crystal; space group; system; theory; result
Cs3Li3Sb2; R-3m; -; MACE-MPA-0 (machine-learned potential); "GH 6.97 GPa; VRH Young's modulus 17.93 GPa; elastic constant C11 22.52 GPa; elastic constant C12 6.29 GPa; elastic constant C13 10.32 GPa; elastic constant C33 30.53 GPa"
Ba2SCl2; P-3m1; -; r2SCAN+D3(BJ); lowest zone-center optical phonon frequency (negative if imaginary) 65.15 1/cm
HgSb2; P-3m1; -; HSEsol; density of states within about 0.4 eV of the Fermi energy 0.288 states/eV per atom
La6Sb3Se2S; C2/m; -1.5% uniaxial strain along [010]; DFT (r2SCAN); "a-axis length 14.15 Å; unit cell dimension b 6.234 Å; cell length c 8.952 Å; crystal density 6.153 g/cm^3; average nearest-neighbor distance 3.108 Å; shortest center-to-vertex distance in the La coordination polyhedron 3.092 Å"